* (010) 180° domain wall in orthorhombic Pca21 HfO2, +1.5% a-axis and 0% b-axis strain transverse to the polar axis, tetragonal pattern maintained, polar layers half a cell out of registry: LDA on r2SCAN+rVV10 geometries (remark: not checked against measurements) domain wall energy 410.5 mJ/m², barrier for the whole wall to move one step, with oxygen staying in its cation tetrahedron 56.5 mJ/m²
* (11-20) 180° domain wall in wurtzite Al0.667Mg0.167Zr0.167N, armchair inversion domain wall, one random 240-site supercell: r2SCAN+rVV10 (remark: not checked against measurements) domain wall energy 237 mJ/m², mean domain-wall motion barrier (rigid planar wall, one step) 154 mJ/m²